| Formula | Symmetry | Case | Functional | Remark | Result |
|---|---|---|---|---|---|
| β-GaS | P63/mmc | - | vdW-DF2 | - | direction-averaged hole mass m_h (harmonic mean) 0.300 m_0 |
| SnGe2Si9 | Cm, #8 | - | r2SCAN meta-GGA | - | direction-averaged hole mass m_h (harmonic mean) 0.198 m_0 |
| ZnHgCdMgTe4 | I-4, #82 | - | DFT-LDA | - | direction-averaged hole mass m_h (harmonic mean) 0.163 m_0; maximum zone-centre phonon frequency ω_max of the modelled cell 262.1 cm⁻¹; energy relative to the composition-weighted average of MgCd2ZnTe4 and MgHg2ZnTe4 in their I-4 forms 0.422 meV/atom; modulus of rigidity (Hill average) 16.55 GPa; Young's modulus (Voigt–Reuss–Hill average) 44.41 GPa; elastic modulus C11 59.95 GPa |
| Ga2Al6P7N | Cm, #8 | - | GGA-PBEsol | - | direction-averaged hole mass m_h (harmonic mean) 0.482 m_0 |
| Zn6P3I2Br | P31m, #157 | - | r2SCAN meta-GGA | doubtful | direction-averaged hole mass m_h (harmonic mean) 0.285 m_0 |
| InGaSSe | R3m | - | DFT-LDA | - | direction-averaged hole mass m_h (harmonic mean) 0.169 m_0 |
| Al2GaInAs2Sb2 | Fmm2, #42 | - | r2SCAN meta-GGA | - | direction-averaged hole mass m_h (harmonic mean) 0.142 m_0 |
| germanane (GeH) | P-3m1, #164 | freestanding sheet, N = 2 layers | MS2 | - | direction-averaged hole mass m_h (harmonic mean) 0.132 m_0 |